{"formula": "RuB", "sg": "F-43m, No. 216", "xc": "r²SCAN", "magnetization M [μB per atom]": 0.46}
{"formula": "Gd2Ti2O7", "sg": "Fd-3m", "xc": "r²SCAN", "elastic shear modulus [GPa]": 107, "Young's modulus [GPa]": 273}
{"formula": "MnC6O2N6H8", "sg": "C2/m", "xc": "r2SCAN+rVV10", "magnetization M [μB per atom]": 0.00}
{"formula": "Zr3S", "sg": "P42/n", "case": "(121) surface", "xc": "r²SCAN", "electron work function [eV]": 3.58}
{"formula": "CrN2", "sg": "P63/mmc", "case": "(10-11) surface, no spin", "xc": "r²SCAN", "surface energy per unit area [J m-2]": 2.73}
{"formula": "MgAgBi", "sg": "F-43m", "case": "(310) surface", "xc": "r2SCAN+rVV10", "surface energy per unit area [J m-2]": 0.76}
{"formula": "CaFe4B4", "sg": "P4_2/n, No. 86", "case": "(210) face", "xc": "r²SCAN", "surface energy per unit area [J m-2]": 2.12}
{"formula": "Bi3AsTe3", "sg": "P2_1/m, No. 11", "xc": "r2SCAN+rVV10", "K0 [GPa]": 29}
{"formula": "Sr3ZnNb2O9", "sg": "P-3m1, No. 164", "xc": "r²SCAN", "magnetization M [μB per atom]": 0.00}
{"formula": "Fe3Al2Ge", "sg": "P6_3/mmc, No. 194", "case": "(10-10) face", "xc": "r²SCAN", "surface energy per unit area [J m-2]": 1.69}
{"formula": "MgTiN2", "sg": "R-3m, No. 166", "xc": "the RPA on formation and cohesion (on r2SCAN's orbitals)", "remark": "from hcp Ti", "formation energy in the random phase approximation [eV per atom]": -1.44}
{"formula": "Na3MoO4", "sg": "Pmn2_1, No. 31", "xc": "r2SCAN+U+rVV10", "D_calc [g cm⁻³]": 3.39, "energy relative to competing phases [meV per atom]": 72}